First-principles data

compound & case & theory & remark & result \\
\hline
reaction Ir(hfac)(CO)2* → Ir(CO)2* + hfac* on Ir(111) precovered with 5.0 O per nm² & 1.61 nm² cell, hfac: hexafluoroacetylacetonate & r²SCAN+rVV10//rev-vdW-DF2 & the same calculation in rev-vdW-DF2 missed its lab check on clean surfaces' barriers; the barrier may be far too high, as the path may not begin at the reactant's lowest pose; DFT didn't follow the whole path & forward barrier E$_a$,fwd, referenced to the adsorbed reactant 1.19 eV; E$_a$,app (from the gas-phase reactant) -1.88 eV \\
CH$_3$OH(ads) → CH$_3$O(ads) + H(ads) on acetylacetonate-covered Ru(0001) (2.5 ligands/nm²) & 1.59 nm² cell, acac: acetylacetonate & RPBE//rev-vdW-DF2 & the reactant is unbound in this method, so this means little & forward barrier E$_a$,fwd, referenced to the adsorbed reactant 1.18 eV \\
reaction Rh(hfac)(CO)2* → Rh(CF3C(O)CC(CF3)O)(CO)2* + H* on Rh(111) precovered with 7.6 H per nm² & 1.57 nm² cell, hfac: hexafluoroacetylacetonate & RPBE//rev-vdW-DF2 & - & forward barrier E$_a$,fwd, referenced to the adsorbed reactant 1.30 eV; E$_a$,app (from the gas-phase reactant) 1.31 eV; ΔΔE_TS (covered − clean, each vs. gas phase) 0.44 eV \\
Mo((CH$_3$)$_3$CN)2Cl$_2$* → Mo((CH$_3$)$_3$CN)2Cl* + Cl* on Mo(110) with 14.3 Al nm⁻² preadsorbed & surface cell area 1.75 nm² & rev-vdW-DF2 & this method missed its lab check on clean surfaces' barriers; an adsorbed state may be short-lived; it may split as it lands & forward barrier E$_a$,fwd, referenced to the adsorbed reactant 0.06 eV \\